Simulation summary

| Compound | Space group | Case | Method | Result |
|---|---|---|---|---|
| Ni2W(CN)8 | #140 | at 300 kelvin | r2SCAN meta-GGA | percent of heat-carrying phonon scattering due to four-phonon processes 5; wave-like tunneling share of κ$_{L}$ in percent 8 |
| GaAsO$_{4}$ | C222$_{1}$, #20 | calculated at 600 K | r2SCAN meta-GGA | percent of heat-carrying phonon scattering due to four-phonon processes 12; wave-like tunneling share of κ$_{L}$ in percent 12 |
| K$_{3}$Tm(PO$_{4}$)$_{2}$ | P2$_{1}$/m, #11 | calculated at 300 K | r2SCAN meta-GGA | percent of heat-carrying phonon scattering due to four-phonon processes 9 |
| La$_{3}$Ga$_{5}$O$_{12}$ (lanthanum gallium oxide) | Ia$\bar{3}$d, #230 | calculated at 300 K | r2SCAN meta-GGA | percent of heat-carrying phonon scattering due to four-phonon processes 3; wave-like tunneling share of κ$_{L}$ in percent 11 |
| RbVF$_{4}$·2H$_{2}$O | C2/c, #15 | calculated at 300 K | r²SCAN+U | percent of heat-carrying phonon scattering due to four-phonon processes 15; wave-like tunneling share of κ$_{L}$ in percent 43 |
| α-Cu$_{2}$As$_{2}$O$_{7}$ | - | calculated at 300 K | r2SCAN meta-GGA | percent of heat-carrying phonon scattering due to four-phonon processes 17; wave-like tunneling share of κ$_{L}$ in percent 23 |
| euclase (BeAlSiO$_{4}$(OH)) | - | calculated at 300 K | r2SCAN meta-GGA | percent of heat-carrying phonon scattering due to four-phonon processes 3; wave-like tunneling share of κ$_{L}$ in percent 2 |
| Rb2MnH5 | #123 | at 300 kelvin | r2SCAN meta-GGA | percent of heat-carrying phonon scattering due to four-phonon processes 19; wave-like tunneling share of κ$_{L}$ in percent 6 |